Q: What does r2SCAN give for the Li_Ga–Ca_Ga complex in alpha-gallium mononitride?
A: The metastable trap level Et − Ev (-/2-) is 0.61 eV.

Task: estimate the r2SCAN with HSE06 band edges result for F on O's site in pre-perovskite PbTiO3 (space group I4/m) (site 8h at 0.26 0.55 0, in the growth that favours it most) (remark: further charges may be stable).
Answer: defect formation energy at the valence band maximum (q = +1) -2.19 eV and defect formation energy at the valence band maximum (q = 0) 0.74 eV